Simulation summary

crystal & case & method & remark & result \\
\hline
OH-terminated α-cristobalite SiO$_{2}$(101) with 4.9 single Si-OH groups per nm² & band of the O-H stretch of weakly hydrogen-bonded OH bonded to Si (2 modes per cell) at the reacting site before the step O-H* + SiMe2(NMe2)2 → O-SiMe(NMe2)2* + CH4, 1.6 nm² cell & PBEsol & not checked against measurements & absolute IR intensity A per cell (E-field perpendicular to the surface) 28 km/mol \\
low-density amorphous structure of InGaZnO$_{4}$ at 4.75 grams per cubic centimetre & O atom (neighbours Ga at 1.92 Å (which has 5 O), In at 2.08 Å (4 O), In at 2.10 Å (4 O); 2.61 Å from the defect) at interstitial H (charge -1; as H on metal; nearest metals Zn at 1.6 Å, In at 2.1 Å, Zn at 2.1 Å, Ga at 3.0 Å and In at 3.2 Å) & HSE06 on r2SCAN geometries & such values missed their lab check; a learned potential made the glass; usually not the lowest form at this charge & ¹⁷O C_Q 5.31 MHz; EFG asymmetry parameter η 0.14 \\